DFT results

Q: What does PET-OMat-S (machine-learned potential) give for Ga₄ZnAs₄S (R3m)?
A: The Voigt–Reuss–Hill shear modulus is 36.89 GPa, the VRH Young's modulus is 91.93 GPa, the single-crystal elastic constant C11 is 115.7 GPa, the single-crystal elastic constant C12 is 35.72 GPa, the single-crystal elastic constant C13 is 28.64 GPa and the single-crystal elastic constant C33 is 125.7 GPa.

Q: What does MACE-MPA-0 (machine-learned potential) give for La5YAu4Ag2 (I4mm)?
A: The Voigt–Reuss–Hill shear modulus is 18.18 GPa, the VRH Young's modulus is 49.48 GPa, the single-crystal elastic constant C11 is 85.70 GPa, the single-crystal elastic constant C12 is 44.07 GPa, the single-crystal elastic constant C13 is 48.04 GPa and the single-crystal elastic constant C33 is 81.56 GPa.